When an In atom (bonded to 7 O; to 6 O without the defect; 3.88 Å from the defect) at an O vacancy (charge +2; the missing O was bonded to 3 In and 1 Zn; nearest metals In at 2.1 Å, In at 2.4 Å, In at 2.7 Å, Zn at 2.8 Å and Zn at 3.4 Å) in amorphous In-Ga-Zn-O (In:Ga:Zn = 2:1:3) is calculated with HSE06 on r2SCAN geometries (remark: such values missed their lab check, which had only other elements; a learned potential made the glass; includes a lasting rearrangement of the glass), the ¹¹⁵In quadrupole coupling C_Q (eQV_zz/h) is -190 MHz.
We ran LAK on r2SCAN geometries on an In atom (bonded to 6 O; 3.82 Å from the defect) at an O vacancy (charge +2; the missing O was bonded to 3 In and 1 Ga; nearest metals In at 2.3 Å, Ga at 2.4 Å, In at 2.6 Å, In at 2.8 Å and In at 3.8 Å) in amorphous indium gallium oxide with an atomic In:Ga ratio of 1:1 (remark: such values missed their lab check, which had only other elements; a learned potential made the glass) and found that its ¹¹⁵In quadrupole coupling C_Q (eQV_zz/h) is -76 MHz.
We ran DFT-r2SCAN on an In atom (with a share of the trapped electrons; neighbours O at 2.11, 2.17, 2.20 and 2.31 Å; nearest metal Ga at 2.64 Å; 1.86 Å from the defect) at an O vacancy with one H 2.9 Å away (charge -1; as H on metal; the missing O was bonded to 1 In, 1 Ga and 2 Zn; the metals nearest to the vacant site are Ga at 1.7 Å, In at 1.9 Å, Zn at 2.2 Å, Zn at 2.3 Å and In at 3.6 Å) in amorphous In-Ga-Zn-O (In:Ga:Zn = 3:2:1) (remark: such values missed their lab check, which had only other elements; a learned potential made the glass; it may ionize in a larger cell; metals trap two of the electrons, and in HSE06 such forms are almost never as stable as charge +1) and found that its ¹¹⁵In quadrupole coupling C_Q (eQV_zz/h) is -203 MHz and its asymmetry parameter η of the electric field gradient tensor is 0.74.
We ran DFT-r2SCAN on an In atom (bonded to 6 O at 2.04 to 2.64 Å) in amorphous indium gallium oxide with an atomic In:Ga ratio of 3:1 (pristine, quenched model 6) (remark: such values missed their lab check, which had only other elements; a learned potential made the glass) and found that its ¹¹⁵In quadrupole coupling C_Q (eQV_zz/h) is 227 MHz and its asymmetry parameter η of the electric field gradient tensor is 0.42.
When an In atom (bonded to 6 O; 3.63 Å from the defect) at an O vacancy holding one H (charge -1; as H on metal; the missing O was bonded to 1 In and 2 Ga; nearest metals Ga at 1.8 Å, Ga at 2.0 Å, In at 2.5 Å, Zn at 3.3 Å and Ga at 3.4 Å) in amorphous In-Ga-Zn-O (In:Ga:Zn = 1:4:1) is calculated with LAK on r2SCAN geometries (remark: such values missed their lab check, which had only other elements; a learned potential made the glass; it may ionize in a larger cell; metals trap two of the electrons, and in HSE06 such forms are almost never as stable as charge +1), the ¹¹⁵In quadrupole coupling C_Q (eQV_zz/h) is 155 MHz.
When an In atom (bonded to 5 O; 3.88 Å from the defect) at an O vacancy (charge 0; the missing O was bonded to 3 In; nearest metals In at 1.5 Å, In at 1.9 Å, In at 2.7 Å, In at 2.8 Å and Zn at 2.9 Å) in amorphous indium zinc oxide with an atomic In:Zn ratio of 5:1 is calculated with LAK on r2SCAN geometries (remark: such values missed their lab check, which had only other elements; a learned potential made the glass), the ¹¹⁵In quadrupole coupling C_Q (eQV_zz/h) is 195 MHz.
We ran HSE06 on r2SCAN geometries on an In atom (bonded to 6 O; 2.46 Å from the defect) at an O vacancy holding two H (charge +2; as one H on metal and a hydroxyl; the missing O was bonded to 1 In and 2 Ga; nearest metals Ga at 2.0 Å, Ga at 2.1 Å, In at 2.4 Å, In at 3.0 Å and Ga at 3.7 Å) in amorphous indium gallium oxide with an atomic In:Ga ratio of 2:1 (remark: such values missed their lab check, which had only other elements; a learned potential made the glass) and found that its ¹¹⁵In quadrupole coupling C_Q (eQV_zz/h) is -234 MHz.
We ran DFT-r2SCAN on an In atom (bonded to 5 O; 3.70 Å from the defect) at interstitial H (charge -1; as H on metal; nearest metals In at 1.8 Å, In at 2.0 Å, Zn at 2.9 Å, Zn at 3.1 Å and In at 3.4 Å) in amorphous indium zinc oxide with an atomic In:Zn ratio of 2:1 (remark: such values missed their lab check, which had only other elements; a learned potential made the glass; usually not the lowest form at this charge) and found that its ¹¹⁵In quadrupole coupling C_Q (eQV_zz/h) is -300 MHz and its asymmetry parameter η of the electric field gradient tensor is 0.68.